[DFT (r2SCAN)] wurtzite gallium(III) nitride, H(i)–In(Ga) center, net spin 1 μB at charge 0 and 0 μB at charge -1, in a metastable form at charge 0 (remark: one charge is never the lowest (negative U); the pair isn't bound at some charges; this method missed its lab check): (0/−) charge transition level above the VBM = 1.39 eV, (0/−) charge transition level below the CBM = 0.98 eV
[hybrid DFT (HSE06)] InGaZnO4 (P2/m), Al on Ga's site next to Li on Zn's site, with its cations ordered, net spin 1 μB at charge 0 and 0 μB at charge -1 (remark: the pair isn't bound at some charges): (0/−) charge transition level above the VBM = 0.51 eV, (0/−) charge transition level below the CBM = 2.51 eV
[DD-RSH-CAM] rhombohedral LAO (R-3c, no. 167), Si(i) center (remark: r2SCAN misplaces the host's 4f levels; a lower state may be missing; the host's gap may be too wide; this method missed its lab check): (4+/2+) charge transition level above the VBM = 4.25 eV, (4+/2+) charge transition level below the CBM = 2.17 eV
[r²SCAN+rVV10] interstitial manganese within the layer of free-standing single-layer 2H-MoTe2 (remark: such values missed their lab check): (+/0) charge transition level above the VBM = 0.23 eV, (+/0) charge transition level below the CBM = 0.95 eV, ε(+1/0) vs. vacuum = -4.85 eV, (0/−) charge transition level above the VBM = 1.26 eV, (0/−) charge transition level below the CBM = -0.09 eV, ε(0/-1) vs. vacuum = -3.81 eV
[HISS] periclase (magnesia), N(O) center, net spin 1 μB at charge 0 and 0 μB at charge -1 (remark: this method missed its lab check): (0/−) charge transition level above the VBM = 3.16 eV, (0/−) charge transition level below the CBM = 4.65 eV
[HSE06 + a hydrogenic model with r²SCAN's band mass] Aurivillius-phase SBT (Cmc21, no. 36), B(Sr) center (remark: the host's gap is unsure; this method missed its lab check): (+/0) charge transition level above the VBM = 3.76 eV, (+/0) charge transition level below the CBM = 0.00 eV
[DD-RSH-CAM] silicon carbodiimide nitride (Si2CN4) (Aea2, no. 41), Pt(Si) center (remark: spin-orbit coupling matters here, and is left out; less sure for a partly filled d or f shell; the carriers may be the host's own; a charge may not be stable): (2−/3−) charge transition level above the VBM = 5.80 eV, (2−/3−) charge transition level below the CBM = 1.66 eV, (3−/4−) charge transition level above the VBM = 6.59 eV, (3−/4−) charge transition level below the CBM = 0.86 eV
[r²SCAN+rVV10 on r²SCAN geometries] Ag atom dissolved interstitially in amorphous Si3N4, mean over cells' lowest sites (remark: not checked against measurements; a learned potential made the glass; the guest binds to a flaw of the glass in some cells; a charge between them is left out, as it didn't stay on the guest): (+/−) charge transition level above the VBM = 1.88 eV